First-principles data

We ran r2SCANh on MnMgTe2 (P-4m2) and found that its net magnetic moment μ is 0.00 μB per atom.
When CaLa4N4 (I4/m) is calculated with r2SCAN (remark: the magnetic order is undecided), the net magnetic moment μ is 0.11 μB per atom.
We ran r2SCAN on magnesium thioaluminate (Cccm) and found that its net magnetic moment μ is 0.00 μB per atom.
We ran PBEsol on SnNi5Se2 (I4/mmm) and found that its net magnetic moment μ is 0.00 μB per atom.
When SnMgCs2Te4 (I-42m) is calculated with r2SCAN+rVV10, the net magnetic moment μ is 0.00 μB per atom.
We ran r2SCAN on Rb2SnI6 (Fm-3m) and found that its net magnetic moment μ is 0.00 μB per atom.
When Bi4Hf (P4/mcc) is calculated with r2SCAN+rVV10, the net magnetic moment μ is 0.00 μB per atom.
We ran r2SCAN on Mg6IrTl2 (P-62m) and found that its net magnetic moment μ is 0.00 μB per atom.
When Ru3W (P-6m2) is calculated with r2SCAN, the net magnetic moment μ is 0.00 μB per atom.
When Ti2PbSrO6 (Amm2) is calculated with HSEsol, the net magnetic moment μ is 0.00 μB per atom.
When AlW5 (Cmmm) is calculated with r2SCAN, the net magnetic moment μ is 0.00 μB per atom.
When SnZnNa2O4 (Pc) is calculated with r2SCAN+rVV10, the net magnetic moment μ is 0.00 μB per atom.